Q: What does PBEsol+D3(BJ) give for Al$_{4}$GaInP$_{2}$Sb$_{4}$ [Cm] (remark: doubtful: it includes the strain energy of another functional's geometry)?
A: The energy of mixing from GaAl2PSb2 and InAl2PSb2 in the Imm2 structure is 0.989 meV/atom.